Calculated properties

| formula | symmetry | case | functional | calculated VBM–CBM gap [eV] | expt. |
|---|---|---|---|---|---|
| HfO2 | P42/nmc, No. 137 | -1.5% uniaxial strain along [100] | HSE06@PBE | 6.39 | unstrained HfO2 (phase not stated): band gap = 5.8 eV (approximate value) |
| ordered ZrS1.25Se0.75 | Cm, No. 8 | - | r2SCAN meta-GGA | 0.35 | - |
| TaAs | Fm-3m | - | HSEsol | 0.00 | - |
| Ge3N4 | P31c | -2.4% biaxial strain in the (0001) plane | DFT (PBEsol) | 2.63 | - |
| GeSiO3 | Amm2, No. 38 | - | DFT (PBEsol) | 2.58 | - |
| TaSe2 | - | 2D sheet, on the lattice of MoSe2 | r2SCAN meta-GGA | 0.00 | - |
| GaTe | - | sheet | DFT-LDA | 1.47 | - |
| W2Se3Te | P3m1 | at 4 GPa | PBE0@PBE | 1.65 | - |
| ZrPt3S4Se4 | P2/m, No. 10 | - | HSE06@PBE | 0.53 | - |
| BaSrV2S6 | P-6m2, No. 187 | - | DFT (PBE) | 0.00 | - |
| CaCu3Ti4O12 | Im-3 | +1.5% biaxial strain in the (111) plane | DFT (PBEsol) | 0.00 | unstrained CaCu3Ti4O12 (Im-3): band gap = 1.27 eV (indirect) |
| Pb3ZnO4 | Cm, No. 8 | on the lattice of Sn3ZnO4 | HSE06@PBE | 1.67 | - |